{"compound": "body-centered tetragonal indium", "lab value": "resistivity 8.4 μΩ cm (273 K, pure, annealed)", "method": "DFT-PBEsol", "phonon-limited resistivity at 300 K [μΩ cm]": 7}
{"compound": "YPdAs", "space_group": "P-6m2", "method": "DFT-PBEsol", "phonon-limited resistivity at 300 K [μΩ cm]": 39}
{"compound": "ZrNi2Si2", "space_group": "I4/mmm", "system": "+0.75% uniaxial strain along [001]", "method": "DFT-PBEsol", "phonon-limited resistivity at 300 K [μΩ cm]": 12}
{"compound": "Ti2NbB2", "space_group": "P4/mbm", "method": "DFT-r2SCAN", "phonon-limited resistivity at 300 K [μΩ cm]": 28}
{"compound": "tetragonal Ag2Au2Mg2ScZr", "space_group": "P-4m2", "method": "DFT-PBEsol", "phonon-limited resistivity at 300 K [μΩ cm]": 28}
{"compound": "tetragonal AgMgSr", "space_group": "I4/mmm", "method": "DFT-PBEsol", "phonon-limited resistivity at 300 K [μΩ cm]": 14}
{"compound": "trigonal Al3Cu4Ir", "space_group": "P3m1", "method": "DFT-r2SCAN", "phonon-limited resistivity at 300 K [μΩ cm]": 14}
{"compound": "hexagonal C2Hf4InLi", "space_group": "P-6m2", "method": "DFT-PBEsol", "phonon-limited resistivity at 300 K [μΩ cm]": 28}